Computed values

AgMg(SO₄)₂ [P2₁/c, #14]; r²SCAN; single-crystal elastic constant C11: 97.1 GPa; single-crystal elastic constant C12: 51.2 GPa; single-crystal elastic constant C13: 34.4 GPa; single-crystal elastic constant C22: 131 GPa; single-crystal elastic constant C23: 53.3 GPa; single-crystal elastic constant C33: 91.5 GPa
Er2Al3Ge4 [Cmce]; r²SCAN; single-crystal elastic constant C44: 61.2 GPa; single-crystal elastic constant C55: 43.2 GPa; single-crystal elastic constant C66: 47.7 GPa
intermetallic NiPtCu₂ [C2/m, #12]; r²SCAN; single-crystal elastic constant C11: 322 GPa; single-crystal elastic constant C12: 126 GPa; single-crystal elastic constant C13: 143 GPa; single-crystal elastic constant C22: 343 GPa; single-crystal elastic constant C23: 153 GPa; single-crystal elastic constant C33: 305 GPa
intermetallic Mg₂HfAl₅ [I4/mmm, #139]; r²SCAN; single-crystal elastic constant C11: 158 GPa; single-crystal elastic constant C12: 50.5 GPa; single-crystal elastic constant C13: 50.1 GPa; single-crystal elastic constant C33: 140 GPa; single-crystal elastic constant C44: 32.2 GPa; single-crystal elastic constant C66: 86.4 GPa
ScMnCo₂C (scandium manganese cobalt carbide) [P4/mmm, #123]; r²SCAN; single-crystal elastic constant C11: 278 GPa; single-crystal elastic constant C12: 87.3 GPa; single-crystal elastic constant C13: 35.9 GPa; single-crystal elastic constant C33: 330 GPa; single-crystal elastic constant C44: 49.1 GPa; single-crystal elastic constant C66: 91.1 GPa
intermetallic LaPtCu [P6̄m2, #187]; r²SCAN; single-crystal elastic constant C11: 142 GPa; single-crystal elastic constant C12: 124 GPa; single-crystal elastic constant C13: 67.4 GPa; single-crystal elastic constant C33: 108 GPa; single-crystal elastic constant C44: 22.0 GPa
LaPd₇As₂ (lanthanum palladium arsenide) [I4/mmm, #139]; r²SCAN; single-crystal elastic constant C11: 178 GPa; single-crystal elastic constant C12: 119 GPa; single-crystal elastic constant C13: 103 GPa; single-crystal elastic constant C33: 192 GPa; single-crystal elastic constant C44: 36.4 GPa; single-crystal elastic constant C66: 26.0 GPa
intermetallic YHfGa₆ [P4/mmm, #123]; r²SCAN; single-crystal elastic constant C11: 147 GPa; single-crystal elastic constant C12: 60.7 GPa; single-crystal elastic constant C13: 57.7 GPa; single-crystal elastic constant C33: 145 GPa; single-crystal elastic constant C44: 35.0 GPa; single-crystal elastic constant C66: 35.8 GPa
MgMnV₅O₁₂ (magnesium manganese vanadium oxide) [P1, #1]; r²SCAN+U; single-crystal elastic constant C24: 9.1 GPa; single-crystal elastic constant C25: 0.9 GPa; single-crystal elastic constant C26: 18.6 GPa; single-crystal elastic constant C34: 15.8 GPa; single-crystal elastic constant C35: 17.9 GPa; single-crystal elastic constant C36: 3.5 GPa
Ag₃VF₈ (silver vanadium fluoride) [C222, #21]; r²SCAN (remark: elastically unstable); single-crystal elastic constant C44: 1.8 GPa; single-crystal elastic constant C55: -0.5 GPa; single-crystal elastic constant C66: -0.1 GPa
intermetallic MgZr₄Co₂In₄ [P2/m, #10]; r²SCAN; single-crystal elastic constant C44: 56.2 GPa; single-crystal elastic constant C55: 43.3 GPa; single-crystal elastic constant C66: 56.3 GPa; single-crystal elastic constant C15: -15.5 GPa; single-crystal elastic constant C25: -3.2 GPa; single-crystal elastic constant C35: 9.5 GPa
intermetallic NiPt [Pmmn, #59]; r²SCAN; single-crystal elastic constant C44: 81.4 GPa; single-crystal elastic constant C55: 50.8 GPa; single-crystal elastic constant C66: 108 GPa
LaPd5P2 [Immm]; r²SCAN (remark: elastically unstable); single-crystal elastic constant C44: -7.2 GPa; single-crystal elastic constant C55: 38.7 GPa; single-crystal elastic constant C66: 42.8 GPa
BaAg₂SiTe₂Se₂ [C2, #5]; r²SCAN+rVV10; single-crystal elastic constant C46: -4.0 GPa
intermetallic Sc₃Ag₂Zn₄ [C2/m, #12]; r²SCAN; single-crystal elastic constant C44: 44.7 GPa; single-crystal elastic constant C55: 48.1 GPa; single-crystal elastic constant C66: 48.8 GPa; single-crystal elastic constant C15: -21.5 GPa; single-crystal elastic constant C25: -9.6 GPa; single-crystal elastic constant C35: -13.3 GPa
C12H16FNO4 [P-1]; r²SCAN+rVV10; single-crystal elastic constant C44: 7.1 GPa; single-crystal elastic constant C55: 12.0 GPa; single-crystal elastic constant C66: 6.6 GPa; single-crystal elastic constant C14: -0.2 GPa; single-crystal elastic constant C15: -5.5 GPa; single-crystal elastic constant C16: -4.9 GPa